crystal; space group; system; method; result
hexagonal AuIn; #194; (101̄0)-oriented surface, 14.9 Å film; DFT-LDA; work function 4.04 eV
hexagonal GeMn₃; #194; In atom occupying a Ge lattice site, 1 in 6; DFT (PBEsol); "a 5.126 Å; unit-cell parameter c 4.128 Å; ⟨d_NN⟩ (dopant site, 12-fold coordination) 2.630 Å; change in average atomic volume 2.231 %"
triclinic B₂S₅Sr₂; #1; P atom occupying a S lattice site (site 5 of 5), 1 in 20; DFT (PBEsol); substitution energy E_sub 2.75 eV
tetragonal Au₄BaPd₂; #139; (101)-oriented surface, 12.9 Å film; r2SCAN meta-GGA; work function 4.82 eV